{"compound": "Pt2VSi", "space_group": "P21/m", "method": "PET-OMat-S (machine-learned potential)", "bulk modulus [GPa]": 140}
{"compound": "trigonal Pt4NiAl5", "space_group": "P3m1, #156", "method": "SevenNet-l3i5 (machine-learned potential)", "bulk modulus [GPa]": 136}
{"compound": "tetragonal In2AlSb3", "space_group": "I-4m2, #119", "method": "PET-MAD-S 1.6 (machine-learned potential)", "bulk modulus [GPa]": 45}
{"compound": "orthorhombic MnPtTe2", "space_group": "Imm2, #44", "method": "PET-OMat-S (machine-learned potential)", "bulk modulus [GPa]": 70}
{"compound": "monoclinic Pt3PdSiGe3", "space_group": "Pm, #6", "method": "PET-OMat-S (machine-learned potential)", "bulk modulus [GPa]": 142}
{"compound": "orthorhombic HfZr3C2N2", "space_group": "Pmm2, #25", "method": "PET-OMat-S (machine-learned potential)", "bulk modulus [GPa]": 231}
{"compound": "monoclinic HfNbC2", "space_group": "C2/c, #15", "method": "PET-OMat-S (machine-learned potential)", "bulk modulus [GPa]": 257}
{"compound": "PbNbO3", "space_group": "Pm-3m", "method": "DFT (PBE)", "bulk modulus [GPa]": 179}